Computed values

B-doped InGaZnO4 (R3m, 11.1% of Zn sites substituted, 1.4×10²¹ cm⁻³), crystal with separate Ga and Zn layers, neutral dopants in a periodic supercell, undoped r2SCAN lattice parameters, Cs site symmetry, without SOC
functional: TASK on r²SCAN geometries
remark: the same calculation in HSE06 missed its lab check; another form is close in energy, and other methods may prefer it
Fermi level with the valence band maximum set to zero: 3.877 eV
blue shift of the absorption edge: 1.221 eV
m*_opt (electrons): 0.484 m_0
ħω_p: 1.97 eV

α-Ga2O3 (R-3c) with 1.56 % of the Ga atoms substituted by Zr, i.e. 6.5×10²⁰ Zr per cm³, neutral dopants on a regular lattice, r2SCAN cell of the dopant-free crystal, SOC off
functional: LAK on r²SCAN geometries
remark: the same calculation in HSE06 missed its lab check
Fermi level with the valence band maximum set to zero: 4.742 eV
m*_opt (electrons): 0.383 m_0
ħω_p: 1.53 eV